DFT results

compound, system, functional, remark, lg(k_des/s⁻¹) at T = 200 °C, lg(k_des/s⁻¹) at T = 300 °C, lg(k_des/s⁻¹) at T = 400 °C
atomic Cl on Rh(211), -, detailed balance with unit sticking on optB88-vdW//rev-vdW-DF2, the same calculation in rev-vdW-DF2 missed its lab check on binding energies, -26.2, -19.1, -14.2
Al(C2H5)2Cp adsorbed on Al/Co-terminated CoAl(110), -, detailed balance with unit sticking on r²SCAN+rVV10//rev-vdW-DF2, the same calculation in rev-vdW-DF2 missed its lab check on binding energies; the slab's lower magnetic state isn't used, -17.4, -10.8, -6.1
CH3 adsorbed on the Si-terminated (10-11) surface of hexagonal MoSi2, -, detailed balance with unit sticking on RPBE//rev-vdW-DF2, the same calculation in rev-vdW-DF2 missed its lab check on binding energies, -4.3, -0.8, 1.7
"Si3H8* on TiSi2(131) (C54 phase, Si/Ti termination, cell with a < b < c)", -, detailed balance with unit sticking on optB88-vdW//rev-vdW-DF2, the same calculation in rev-vdW-DF2 missed its lab check on binding energies, -0.5, 3.1, 5.5
AlCl3 on the mixed aluminum/iridium-terminated IrAl (110) surface, -, detailed balance with unit sticking on RPBE//rev-vdW-DF2, the same calculation in rev-vdW-DF2 missed its lab check on binding energies, 5.9, 7.7, 9.0
Ru(hfac)2(CO)2 adsorbed on Ru(0001), hfac: hexafluoroacetylacetonate, detailed balance with unit sticking on r²SCAN+rVV10//rev-vdW-DF2, the same calculation in rev-vdW-DF2 missed its lab check on binding energies, -27.0, -18.6, -12.7
SiHF3/Mo(321), -, detailed balance with unit sticking on rev-vdW-DF2, "this method missed its lab check on binding energies; some starts fell apart, so it may be short-lived", 12.1, 12.6, 12.9
ring fragment cyclo[CH(SiH3)CHCHCHCH] adsorbed on the Si-terminated CoSi2(111) facet, -, detailed balance with unit sticking on optB88-vdW//rev-vdW-DF2, the same calculation in rev-vdW-DF2 missed its lab check on binding energies, 10.2, 11.5, 12.5
"PH3 on Ni-terminated δ-Ni2Si(100), indexed with b < a < c", -, detailed balance with unit sticking on rev-vdW-DF2, this method missed its lab check on binding energies, 0.1, 2.7, 4.5
AlH(CH3)Cl on the mixed aluminum/rhodium-terminated RhAl (110) surface, -, detailed balance with unit sticking on RPBE//rev-vdW-DF2, the same calculation in rev-vdW-DF2 missed its lab check on binding energies, -2.1, 1.2, 3.5
AlH3(N(CH3)3)* on Ir(111), -, detailed balance with unit sticking on rev-vdW-DF2, this method missed its lab check on binding energies, -29.5, -21.4, -15.7
SiCl4 adspecies on the Si-terminated (011) surface of PtSi (cell axes b < a < c), -, detailed balance with unit sticking on optB88-vdW//rev-vdW-DF2, the same calculation in rev-vdW-DF2 missed its lab check on binding energies, 10.9, 11.6, 12.1
AlI3/Cu(111), -, detailed balance with unit sticking on RPBE//rev-vdW-DF2, the same calculation in rev-vdW-DF2 missed its lab check on binding energies, 7.4, 8.9, 10.0
Zn(iPr-amd)(C2H5) adsorbed on Co(0001), "iPr-amd: N,N'-diisopropylacetamidinate", detailed balance with unit sticking on optB88-vdW//rev-vdW-DF2, the same calculation in rev-vdW-DF2 missed its lab check on binding energies, -4.4, 0.0, 3.0
Al(N(CH3)2)2(EtCp) adsorbed on Al/Ni-terminated NiAl(110), -, detailed balance with unit sticking on optB88-vdW//rev-vdW-DF2, the same calculation in rev-vdW-DF2 missed its lab check on binding energies, -7.0, -2.1, 1.3
Al(CH3)2Cl adsorbed on Al-terminated γ-TiAl(110), -, detailed balance with unit sticking on r²SCAN+rVV10//rev-vdW-DF2, the same calculation in rev-vdW-DF2 missed its lab check on binding energies; the slab's lower magnetic state isn't used, 2.8, 5.4, 7.2
cyclo[CH(SiCl3)CHCHCHCH] adsorbed on Si-terminated ZrSi2(021) (axes c < a < b), -, detailed balance with unit sticking on optB88-vdW//rev-vdW-DF2, the same calculation in rev-vdW-DF2 missed its lab check on binding energies, 3.5, 6.2, 8.0
Si2Cl6 adsorbed on Ni/Si-terminated NiSi(010) (axes b < a < c), -, detailed balance with unit sticking on r²SCAN+rVV10//rev-vdW-DF2, the same calculation in rev-vdW-DF2 missed its lab check on binding energies, 10.8, 11.8, 12.5
C2H4 adsorbed on Al-terminated θ-CuAl2(001), -, detailed balance with unit sticking on r²SCAN+rVV10//rev-vdW-DF2, the same calculation in rev-vdW-DF2 missed its lab check on binding energies, 1.8, 4.4, 6.2
CH3OH on the Al-terminated (110) surface of Al3Ti, -, detailed balance with unit sticking on optB88-vdW//rev-vdW-DF2, the same calculation in rev-vdW-DF2 missed its lab check on binding energies, 9.1, 10.2, 11.0
chd adsorbed on Si-terminated tetragonal WSi2(112), "chd: 1,3-cyclohexadiene", detailed balance with unit sticking on r²SCAN+rVV10//rev-vdW-DF2, the same calculation in rev-vdW-DF2 missed its lab check on binding energies, -5.4, -1.3, 1.6
Al(C2H5)2(CH3O) on the Al-terminated (110) surface of Al3Ta, -, detailed balance with unit sticking on rev-vdW-DF2, "this method missed its lab check on binding energies; some starts fell apart, so it may be short-lived", -3.1, 0.8, 3.4
CH3NCH2 on the mixed aluminum/scandium-terminated Al3Sc (111) surface, -, detailed balance with unit sticking on optB88-vdW//rev-vdW-DF2, the same calculation in rev-vdW-DF2 missed its lab check on binding energies, -3.7, 0.0, 2.6